According to HSE06 hybrid DFT, Cd2Ge2AsP3 in C2, monoclinic (remark: doubtful: it includes the strain energy of another functional's geometry) has an energy of mixing from CdGeP2 and CdGeAs2 in the I-42d structure of 3.157 meV/atom.
At the DFT (PBEsol) level, Cd2Ge2As3P in C2, monoclinic shows an energy of mixing from CdGeP2 and CdGeAs2 in the I-42d structure of 2.479 meV/atom.